| compound | space group | functional | result |
|---|---|---|---|
| trigonal La3As2Se | P-3m1, #164 | r2SCAN+rVV10 | ε″ (interband, 3 eV) 6.0; ε″ (interband, 5 eV) 7.5 |
| orthorhombic Fe-Ni-Rh compound Fe2NiRh | Cmmm, #65 | DFT-r2SCAN | ε″ (interband, 3 eV) 19; ε″ (interband, 5 eV) 5.5 |
| orthorhombic Sc-Zr-Ga compound ScZrGa4 | Immm, #71 | DFT-r2SCAN | ε″ (interband, 0.5 eV) 46; ε″ (interband, 0.75 eV) 35; ε″ (interband, 1 eV) 28; ε″ (interband, 1.25 eV) 27; ε″ (interband, 1.5 eV) 23; ε″ (interband, 2 eV) 19 |
| rhombohedral copper platinum telluride (Cu3Pt3Te8) | R-3m, #166 | r2SCAN+rVV10 | ε″ (interband, 3 eV) 8.8; ε″ (interband, 5 eV) 10 |
| orthorhombic Pd-Au-Zn compound PdAu3Zn4 | Pmma, #51 | DFT-r2SCAN | ε″ (interband, 3 eV) 9.5; ε″ (interband, 5 eV) 4.9 |
| tetragonal Ti-Pt-Zn compound TiPt2Zn | I4/mmm, #139 | DFT-r2SCAN | ε″ (interband, 3 eV) 20; ε″ (interband, 5 eV) 9.8 |
| YNiB4 | Cmmm | DFT-r2SCAN | ε″ (interband, 0.5 eV) 45; ε″ (interband, 0.75 eV) 27; ε″ (interband, 1 eV) 20; ε″ (interband, 1.25 eV) 15; ε″ (interband, 1.5 eV) 11; ε″ (interband, 2 eV) 12 |
| orthorhombic Ir-Pd-Zn-In compound IrPdZnIn | Pmmm, #47 | DFT-r2SCAN | ε″ (interband, 0.5 eV) 46; ε″ (interband, 0.75 eV) 27; ε″ (interband, 1 eV) 18; ε″ (interband, 1.25 eV) 20; ε″ (interband, 1.5 eV) 22; ε″ (interband, 2 eV) 18 |
| rhombohedral Ba-Pd-Zn-Al compound BaPdZnAl | R3m, #160 | DFT-r2SCAN | ε″ (interband, 3 eV) 4.1; ε″ (interband, 5 eV) 4.8 |
| orthorhombic calcium gold germanide (CaAu5Ge2) | Immm, #71 | DFT-r2SCAN | ε″ (interband, 0.5 eV) 48; ε″ (interband, 0.75 eV) 40; ε″ (interband, 1 eV) 39; ε″ (interband, 1.25 eV) 26; ε″ (interband, 1.5 eV) 20; ε″ (interband, 2 eV) 19 |
| orthorhombic Sr-Ir-In compound SrIrIn3 | Imma, #74 | DFT-r2SCAN | ε″ (interband, 0.5 eV) 31; ε″ (interband, 0.75 eV) 22; ε″ (interband, 1 eV) 21; ε″ (interband, 1.25 eV) 21; ε″ (interband, 1.5 eV) 19; ε″ (interband, 2 eV) 20 |
| rhombohedral Au-Zn compound Au6Zn7 | R-3m, #166 | DFT-r2SCAN | ε″ (interband, 3 eV) 11; ε″ (interband, 5 eV) 4.1 |
| tetragonal nickel zinc gallium boride (Ni5Zn2GaB2) | P4/mbm, #127 | DFT-r2SCAN | ε″ (interband, 3 eV) 7.3; ε″ (interband, 5 eV) 8.1 |
| Sc3AuGa5 | P-62m | DFT-r2SCAN | ε″ (interband, 3 eV) 20; ε″ (interband, 5 eV) 9.5 |
| monoclinic V-W-Mo compound VWMo | C2/m, #12 | DFT-r2SCAN | ε″ (interband, 3 eV) 20; ε″ (interband, 5 eV) 22 |
| BaIrZn2Al | P4/mmm | DFT-r2SCAN | ε″ (interband, 3 eV) 16; ε″ (interband, 5 eV) 7.9 |